DFT results

| compound | symmetry | system | theory | result |
|---|---|---|---|---|
| tetragonal Ti6Ga2C | No. 123 | uniaxial [001] strain of +2%, laterally clamped | LDA (VWN) | density of states within about 0.2 eV of the Fermi level 1.074 states/eV per atom |
| cubic Ca4Pt | No. 221 | - | SCAN | density of states within about 0.2 eV of the Fermi level 0.625 states/eV per atom |
| tetragonal Zr2TiRh | No. 123 | - | WC+SOC | density of states within about 0.2 eV of the Fermi level 1.341 states/eV per atom; mean Fermi velocity 2.512 10⁵ m/s |
| MgFeNi2C | P4/mmm | -1.5% uniaxial strain along [100] | DFT (LDA) | density of states within about 0.2 eV of the Fermi level 0.593 states/eV per atom; largest spin moment on one atom 0.000 μB; spin polarisation near the Fermi level -27.48 % |
| orthorhombic PdAgO2 | No. 47 | - | DFT (r2SCAN) | density of states within about 0.2 eV of the Fermi level 0.398 states/eV per atom; mean Fermi velocity 3.404 10⁵ m/s |
| orthorhombic ZrTa2TiB4 | No. 25 | - | DFT (r2SCAN) | density of states within about 0.2 eV of the Fermi level 0.349 states/eV per atom |
| orthorhombic V2Ni2PtPd | No. 25 | biaxial ε∥ = -1.5%, (100) plane | DFT (r2SCAN) | density of states within about 0.2 eV of the Fermi level 0.804 states/eV per atom; energy relative to the unstrained cell 7.153 meV/atom; mean in-plane stress, positive in tension -5.864 GPa |
| orthorhombic Ta3NbRh4In2 | No. 38 | biaxial ε∥ = +0.8%, (010) plane | WC | density of states within about 0.2 eV of the Fermi level 0.747 states/eV per atom |